Calculations on an O atom (bonded to 1 In and 2 Ga at 1.88 to 2.14 Å) in a-In-Ga-O (cation ratio In:Ga = 2:1) (quenched structure 7, no defects) with LAK on r²SCAN geometries (remark: such values missed their lab check; a learned potential made the glass) yield a quadrupole coupling C_Q of ¹⁷O of 5.26 MHz.
With r²SCAN with semicore states, we obtain for an O atom (bonded to 4 In at 2.07 to 2.38 Å) in a-In-Ga-O (cation ratio In:Ga = 1:1) (quenched structure 5, no defects) (remark: such values missed their lab check; a learned potential made the glass) a quadrupole coupling C_Q of ¹⁷O of -2.14 MHz.
With r²SCAN with semicore states, we obtain for an O atom (bonded to 2 In and 2 Zn at 1.95 to 2.25 Å) in a-In-Zn-O (cation ratio In:Zn = 1:2) (quenched structure 3, no defects) (remark: such values missed their lab check; a learned potential made the glass) a quadrupole coupling C_Q of ¹⁷O of -1.69 MHz.
With LAK on r²SCAN geometries, we obtain for an O atom (bonded to 1 In and 2 Ga at 1.87 to 2.12 Å) in a-In-Ga-O (cation ratio In:Ga = 1:2) (quenched structure 8, no defects) (remark: such values missed their lab check; a learned potential made the glass) a quadrupole coupling C_Q of ¹⁷O of 4.91 MHz.
Calculations on an O atom (bonded to 1 In and 2 Ga; 2.82 Å from the defect) at interstitial H (charge -1; as H on metal; nearest metals Ga at 1.6 Å, In at 1.9 Å, Ga at 2.9 Å, In at 3.3 Å and Ga at 3.4 Å) in In-Ga-Zn oxide (amorphous, 2:3:1 metal atomic ratio) with r2SCAN (remark: such values missed their lab check; a learned potential made the glass; usually not the lowest form at this charge; includes a lasting rearrangement of the glass) yield a quadrupole coupling C_Q of ¹⁷O of 4.50 MHz and a field-gradient asymmetry η of 0.78.
With r2SCAN, we obtain for an O atom (bonded to 2 Ga and 1 Zn; to 2 Ga without the defect; 3.26 Å from the defect) at interstitial H (charge -1; as a hydroxyl; nearest metals Ga at 2.2 Å, Ga at 2.7 Å, Ga at 2.7 Å, Ga at 2.8 Å and In at 3.0 Å) in In-Ga-Zn oxide (amorphous, 1:4:1 metal atomic ratio) (remark: such values missed their lab check; a learned potential made the glass; metals trap two of the electrons, and in HSE06 such forms are almost never as stable as charge +1; includes a lasting rearrangement of the glass) a quadrupole coupling C_Q of ¹⁷O of 4.99 MHz and a field-gradient asymmetry η of 0.54.
With HSE06 on r²SCAN geometries, we obtain for an O atom (bonded to 3 Ga; 2.46 Å from the defect) at interstitial H (charge +1; as a hydroxyl; nearest metals Ga at 2.4 Å, Ga at 2.5 Å, Ga at 2.6 Å, Ga at 3.0 Å and Ga at 3.4 Å) in a-In-Ga-O (cation ratio In:Ga = 1:5) (remark: such values missed their lab check; a learned potential made the glass) a quadrupole coupling C_Q of ¹⁷O of 7.22 MHz.
With r2SCAN, we obtain for an O atom (bonded to 3 In and 1 Ga; 2.88 Å from the defect) at an O vacancy (charge 0; the missing O was bonded to 3 In; nearest metals In at 1.7 Å, In at 1.9 Å, In at 2.0 Å, In at 3.6 Å and Zn at 3.7 Å) in In-Ga-Zn oxide (amorphous, 3:1:1 metal atomic ratio) (remark: such values missed their lab check; a learned potential made the glass) a quadrupole coupling C_Q of ¹⁷O of 3.52 MHz and a field-gradient asymmetry η of 0.30.